Relaxed structures from a DFT study of perovskite SrZrO3 with 1 Mg for Zr and 2 La for Sr in 8 formula units; lowest arrangement found, stress-free

They can include metastable forms, forms that only their symmetry keeps from distorting, and reference structures, such as a clean host or a free molecule. Many lattices were held, and may come from another functional. Learned potentials proposed many of the starting structures, and made any amorphous part.

A crystal, started in the perovskite structure (2 La, 1 Mg, 24 O, 6 Sr and 7 Zr atoms), loosely relaxed in PBEsol with the lattice free:
40
Lattice="8.163 -0.0084 -0.0575 -0.0084 8.1405 0.0071 -0.0575 0.0071 8.1447" pbc="T T T"
O 6.513 1.815 0.029
O 1.681 2.444 0.031
O 1.67 5.685 0.016
O 6.542 6.365 0.006
Sr 3.941 4.04 0.089
La 7.971 4.018 0.109
O 5.916 4.085 1.588
O 4.068 1.701 1.723
O 4.076 6.46 1.683
O 1.556 0.01 1.807
Zr 6.096 2.025 2.029
Zr 6.093 6.119 2.035
Zr 2.04 2.035 2.067
Zr 2.034 6.12 2.069
O 2.474 4.077 2.302
O 0.003 2.486 2.388
O -0.01 5.649 2.404
O 6.353 8.135 2.439
Sr 4.217 0.079 4.003
O 5.887 2.447 4.037
Sr 0.112 0.065 4.065
O 2.326 1.695 4.08
O 5.833 5.701 4.063
O 2.35 6.498 4.091
Sr 3.989 4.01 4.311
La 7.866 3.975 4.263
O 1.73 4.095 5.672
O 0 1.842 5.788
O -0.025 6.384 5.765
O 5.783 8.135 5.91
Zr 2.019 2.046 6.132
Mg 6.089 2.048 6.113
Zr 1.999 6.127 6.126
Zr 6.072 6.151 6.109
O 6.549 4.11 6.349
O 4.022 2.346 6.406
O 4.04 5.786 6.424
O 2.2 0.006 6.562
Sr -0.007 0.097 7.937
Sr 4.273 0.117 7.952

A crystal, started in the perovskite structure (2 La, 1 Mg, 24 O, 6 Sr and 7 Zr atoms), loosely relaxed in PBEsol with the lattice free:
40
Lattice="8.1639 -0.0547 0.0032 -0.0547 8.1549 -0.005 0.0032 -0.005 8.1293" pbc="T T T"
O 5.805 1.818 0.03
O 2.198 2.522 0.01
O 6.328 6.43 0.012
O 2.27 8.122 1.611
O -0.005 1.757 1.658
O 6.518 4.031 1.72
O 4.033 5.713 1.689
Zr 2.026 1.994 2.031
Zr 6.091 1.971 2.03
Zr 1.991 6.092 2.029
Zr 6.06 6.07 2.029
O 4.056 2.316 2.345
O 1.622 4.045 2.446
O 5.757 8.092 2.387
O 8.112 6.326 2.461
O 6.533 2.283 4.044
Sr 4.026 0.187 4.149
O 1.787 1.6 4.056
Sr 3.896 4.101 4.105
La 7.947 4.13 4.112
O 5.873 5.579 4.059
O 2.436 6.332 4.063
Sr 7.917 0.1 4.153
O 1.634 4.057 5.713
O -0.038 6.36 5.689
O 4.042 2.292 5.829
O 5.8 8.076 5.782
Zr 2.045 1.996 6.092
Mg 6.108 1.982 6.095
Zr 1.994 6.094 6.094
Zr 6.06 6.091 6.094
O 6.506 4.055 6.405
O 4.026 5.743 6.424
O 0.02 1.81 6.461
O 2.255 8.111 6.48
La -0.015 3.777 8.038
Sr 4.292 3.849 8.038
O 1.482 5.75 8.123
Sr 4.213 8.045 8.056
Sr 0.058 8.086 8.073

A crystal, started in the perovskite structure (2 La, 1 Mg, 24 O, 6 Sr and 7 Zr atoms), relaxed in PBEsol with the lattice free:
40
Lattice="8.1553 -0.0095 -0.0577 -0.0095 8.1395 0.004 -0.0578 0.0039 8.1552" pbc="T T T"
O 2.34 1.69 -0.008
O 5.9 2.431 -0.011
La 7.886 3.978 -0.019
O 5.862 5.694 -0.035
Sr 3.977 4.033 0.111
O 1.693 4.069 1.53
O 8.13 6.449 1.614
O -0.012 1.725 1.685
O 5.674 8.131 1.787
Zr 2.013 2.027 2.02
Zr 6.081 2.022 2.003
Zr 2.007 6.114 2.02
Zr 6.082 6.111 2.002
O 6.607 4.076 2.235
O 4.044 2.406 2.31
O 4.055 5.703 2.313
O 2.25 0.004 2.493
Sr 0.035 0.046 3.938
Sr 4.27 0.088 4.013
O 6.453 1.823 4.004
O 6.463 6.359 4.023
O 1.627 2.423 4.055
O 1.605 5.701 4.061
Sr 3.941 4.025 4.239
La 7.907 3.975 4.294
O 5.934 4.1 5.679
O 4.019 6.414 5.734
O 4.008 1.757 5.785
O 1.563 8.139 5.86
Zr 2.027 2.028 6.103
Mg 6.06 2.035 6.073
Zr 1.997 6.114 6.108
Zr 6.05 6.137 6.077
O 2.366 4.087 6.346
O -0.015 2.468 6.422
O 6.279 8.124 6.405
O -0.041 5.705 6.458
Sr 4.185 0.101 7.877
Sr 0.051 0.057 7.99
O 2.317 6.477 8.136

A crystal, started in the perovskite structure (2 La, 1 Mg, 24 O, 6 Sr and 7 Zr atoms), relaxed in r2SCAN+rVV10 with the lattice free:
40
Lattice="8.1727 -0.0099 -0.0458 -0.0098 8.1625 0.0036 -0.0458 0.0036 8.1737" pbc="T T T"
O 2.333 1.698 -0.004
O 5.919 2.407 -0.009
La 7.921 3.987 -0.024
O 5.863 5.737 -0.029
Sr 3.997 4.039 0.099
O 1.699 4.08 1.549
O 8.15 6.463 1.632
O -0.009 1.729 1.708
O 5.697 8.153 1.808
Zr 2.024 2.029 2.029
Zr 6.097 2.026 2.014
Zr 2.018 6.134 2.028
Zr 6.097 6.13 2.012
O 6.611 4.087 2.235
O 4.057 2.408 2.311
O 4.067 5.723 2.328
O 2.264 0.004 2.499
Sr 0.027 0.049 3.964
Sr 4.282 0.091 4.041
O 6.451 1.84 4.026
O 6.481 6.359 4.04
O 1.65 2.426 4.068
O 1.615 5.722 4.074
Sr 3.971 4.032 4.253
La 7.936 3.986 4.297
O 5.966 4.106 5.731
O 4.036 6.413 5.749
O 4.03 1.784 5.818
O 1.609 0 5.866
Zr 2.041 2.033 6.12
Mg 6.082 2.04 6.095
Zr 2.012 6.135 6.125
Zr 6.07 6.156 6.098
O -0.012 2.445 6.428
O 2.346 4.098 6.376
O 6.294 8.152 6.394
O -0.032 5.75 6.477
Sr 4.208 0.104 7.912
Sr 0.043 0.063 8.006
O 2.339 6.491 8.159

A crystal, started in the perovskite structure (2 La, 1 Mg, 24 O, 6 Sr and 7 Zr atoms), relaxed in LDA with the lattice free:
40
Lattice="8.0865 -0.0115 -0.0589 -0.0115 8.0692 0.0045 -0.0589 0.0045 8.0888" pbc="T T T"
O 2.323 1.663 -0.007
O 5.839 2.4 -0.02
La 7.819 3.944 -0.022
O 5.8 5.641 -0.038
Sr 3.939 3.995 0.117
O 1.674 4.034 1.511
O 8.06 6.401 1.59
O -0.014 1.697 1.672
O 5.605 8.058 1.773
Zr 1.998 2.007 2.007
Zr 6.027 2.003 1.984
Zr 1.992 6.064 2.005
Zr 6.026 6.057 1.983
O 6.56 4.037 2.208
O 4.01 2.399 2.296
O 4.019 5.633 2.301
O 2.239 0.004 2.496
Sr 0.034 0.047 3.899
Sr 4.248 0.093 3.982
O 6.396 1.802 3.975
O 1.613 2.41 4.024
O 1.584 5.643 4.029
O 6.421 6.297 3.989
Sr 3.898 3.988 4.213
La 7.838 3.942 4.255
O 5.878 4.057 5.637
O 3.979 1.743 5.735
O 3.982 6.363 5.67
O 1.547 0.001 5.802
Mg 6.008 2.018 6.022
Zr 5.995 6.083 6.027
Zr 2.006 2.009 6.054
Zr 1.978 6.066 6.057
O 2.339 4.052 6.307
O 6.222 8.061 6.347
O -0.023 2.439 6.37
O -0.044 5.661 6.413
Sr 4.159 0.106 7.802
Sr 0.052 0.06 7.915
O 2.308 6.435 8.071
